First-principles data

Task: estimate the r2SCAN+rVV10 result for tungsten oxytribromide [C2/m, monoclinic].
Answer: smallest first-neighbour distance of bromine 2.416 Å and longest Br bond length in the first coordination shell 2.640 Å

Task: estimate the HSE06 result for Na2TlInBr4 [P2/m, monoclinic].
Answer: smallest first-neighbour distance of bromine 3.040 Å and longest Br bond length in the first coordination shell 3.342 Å